Computed values

We ran PBEsol on the (001) facet of tetragonal NiIr (#141) (7.5 Å thick film) and found that its theoretical bandgap is 0.00 eV.

We ran rev-vdW-DF2 on Ba3Sr3Ca (P63/m) and found that its density of states N(E) averaged over approximately E<sub>F</sub> ± 0.4 eV is 1.580 states/eV per atom.

We ran r²SCAN+D3(BJ) on the point defect Cs<sub>i</sub><sup>×</sup> in trigonal cesium tin(IV) chloride (#164) (27-atom supercell) and found that its cell spin magnetic moment is 1 μ_B and its maximum site-projected spin moment is 0.290 μ_B.

When the point defect Zn<sub>Ga</sub> (site 6 of 6) in orthorhombic AlGa<sub>6</sub>P<sub>4</sub>As<sub>3</sub> (#44) (substituted fraction x = 1/12) is calculated with r2SCAN, the unit-cell parameter a is 3.911 Å, the unit cell dimension b is 3.923 Å, the length of lattice vector c is 38.83 Å, the average distance from the dopant site to its 4 nearest neighbors is 2.371 Å and the change in cell volume per atom is -0.212 %.

We ran r2SCAN on the (010) facet of monoclinic AuLaS<sub>2</sub> (#12) (9.2 Å thick film) and found that its ionization energy is 5.35 eV.

When the (001) facet of alpha-cristobalite beryllium fluoride (9.9 Å thick film) is calculated with PBEsol, the theoretical E<sub>g</sub>^dir is 6.927 eV.

We ran r²SCAN+D3(BJ)-ATM on the point defect Ru<sub>Pt</sub><sup>×</sup> (4-fold site) in tetragonal Pt<sub>3</sub>RuZr<sub>2</sub>Si<sub>4</sub> (#115) (vs. pure elements, 30 atoms/cell) and found that its ΔE<sub>f</sub> is 1.12 eV.

When the point defect Hg<sub>In</sub> in orthorhombic InAgSSe (#24) (substituted fraction x = 1/8) is calculated with HSE06, the theoretical largest energy gap near the Fermi level is 1.097 eV and the theoretical occupied-unoccupied gap is 0.000 eV.

We ran rVV10 on In substituting for Zr in Zr3TiSe8 (R-3m) (1 in 6) and found that its density of states N(E) averaged over approximately E<sub>F</sub> ± 0.4 eV is 0.290 states/eV per atom.

We ran r2SCAN on the (010) facet of triclinic NbTa<sub>4</sub>Ti<sub>2</sub> (#2) (18.3 Å thick film) and found that its work function is 4.04 eV.

We ran HSE06 on the (10-10) facet of trigonal Al<sub>3</sub>Ni<sub>2</sub>Pt (#164) (3.6 Å thick film) and found that its theoretical bandgap is 0.00 eV.

We ran HSE06+D3 on trigonal HgB<sub>2</sub>C<sub>8</sub>N<sub>8</sub> (#164) and found that its atomic volume is 16.7 A^3/atom.

We ran r2SCAN on monoclinic V<sub>2</sub>Ga<sub>2</sub>O<sub>7</sub> (#12) and found that its atomic volume is 11.5 A^3/atom.

When orthorhombic AuV<sub>5</sub> (#65) is calculated with WC, the theoretical bandgap is 0.00 eV.

We ran PBEsol on the (11-20) surface of CsTbS2 (R-3m) (8.1 Å film) and found that its conduction band minimum below the vacuum level is 3.16 eV.

When rhombohedral Al<sub>4</sub>NiGdGe<sub>2</sub> (#166) is calculated with BEEF-vdW, the density of states N(E) averaged over approximately E<sub>F</sub> ± 0.4 eV is 0.303 states/eV per atom and the maximum site-projected spin moment is 6.744 μ_B.

We ran HSEsol on the (001) facet of monoclinic CuNi<sub>2</sub> (#15) (6.1 Å thick film) and found that its theoretical bandgap is 0.00 eV.

When YPtSn (P-62m) is calculated with PBEsol, the formation enthalpy is -1.14 eV/atom.

We ran PBEsol on the (0001) facet of rhombohedral SnPd<sub>2</sub>Ti<sub>2</sub> (#166) (14.2 Å thick film) and found that its surface energy σ is 1.77 J/m^2.

When the point defect Vac<sub>Cr</sub><sup>×</sup> in rhombohedral FeRuCrGe (#160) (32-atom supercell) is calculated with rVV10 (remark: doubtful: the moment doesn't fit the electron count, so bands are partly filled on this k-mesh), the cell spin magnetic moment is 1.748 μ_B and the maximum site-projected spin moment is 1.719 μ_B.

We ran HSE06 on the (100) facet of monoclinic Zn<sub>2</sub>SnCdTe<sub>4</sub> (#12) (20.5 Å thick film) (remark: doubtful: it includes the strain energy of another functional's geometry) and found that its surface energy σ is 0.17 J/m^2.

We ran PBEsol on the point defect Zr<sub>V</sub> (site 2 of 2) in hexagonal InV<sub>4</sub>C<sub>2</sub>Sb (#187) (substituted fraction x = 1/16) and found that its density of states N(E) averaged over approximately E<sub>F</sub> ± 0.4 eV is 0.751 states/eV per atom.

We ran rVV10 on the point defect Hf<sub>Ta</sub> (10-fold site) in tetragonal Ta<sub>3</sub>S<sub>2</sub> (#139) (substituted fraction x = 1/15) and found that its density of states N(E) averaged over approximately E<sub>F</sub> ± 0.4 eV is 0.566 states/eV per atom.

When H substituting for F (next to 2 Ni and 1 Zn) in SrNi2ZnF8 (Cmmm) (1 in 32) is calculated with r²SCAN+rVV10, the cell spin magnetic moment is 16 μ_B and the maximum site-projected spin moment is 1.758 μ_B.

When Rb₇KH₂Cl₂Br₄ (Cm, #8) is calculated with LDA, the theoretical bandgap is 3.28 eV.

We ran PBEsol on tetragonal V<sub>3</sub>TiN (#123) and found that its K<sub>0</sub> is 223 GPa.

We ran LDA on tetragonal YLa<sub>2</sub>Sb<sub>2</sub> (#127) and found that its density of states N(E) averaged over approximately E<sub>F</sub> ± 0.4 eV is 0.961 states/eV per atom.

When the (11-20) facet of trigonal diyttrium carbide (#164) (8.9 Å thick film) is calculated with r²SCAN+SOC, the density of states N(E) averaged over approximately E<sub>F</sub> ± 0.2 eV is 0.727 states/eV per atom.

We ran r2SCAN on the point defect Vac<sub>Mg</sub><sup>×</sup> in tetragonal MgSrBa<sub>2</sub>O (#123) (vs. pure elements, 30 atoms/cell) and found that its ΔE<sub>f</sub> is 0.85 eV.

We ran PBEsol on the point defect Sb<sub>i</sub><sup>×</sup> in trigonal Cu<sub>6</sub>CaSb<sub>4</sub> (#143) (33-atom supercell) and found that its density of states N(E) averaged over approximately E<sub>F</sub> ± 0.4 eV is 0.382 states/eV per atom.

When CsCaBr3 (Cmcm) is calculated with HSE06, the theoretical bandgap is 5.56 eV.

When monoclinic InAg<sub>2</sub>Se<sub>2</sub>S (#9) is calculated with PBEsol, the atomic volume is 25.2 A^3/atom.